Computed values

DFT (PBEsol) predicts that an W(110) substrate with a pseudomorphic Nb coating (remark: the same calculation in r2SCAN+rVV10 missed its lab check on wetting; the program warned about an electronic state) has an energy released per atom on forming the first monolayer from free gas-phase atoms (positive if exothermic) of 8.28 eV.
rev-vdW-DF2 gives pseudomorphic Pt on Nb(100) (remark: the same calculation in r2SCAN+rVV10 missed its lab check on wetting; the program warned about an electronic state) an energy released per atom on forming the first monolayer from free gas-phase atoms (positive if exothermic) of 7.46 eV.